Computed values

a rearranged form of bare monoclinic HfO2(001), after adsorbing 11.4 HBr per nm², 1.05 nm² cell | rev-vdW-DF2//r2SCAN+rVV10 (remark: a rebuilt layer, which a real surface needn't reach) | shift of the vacuum level from the unmodified surface, relative to the potential deep in the slab 0.48 eV
AlN(10$\bar{1}$0) + 4.3 F/nm² (adsorbed on the bare surface), surface unit cell of 0.93 nm² | RPBE//r2SCAN+rVV10 (remark: a rebuilt layer, which a real surface needn't reach) | shift of the vacuum level from the unmodified surface, relative to the potential deep in the slab 1.74 eV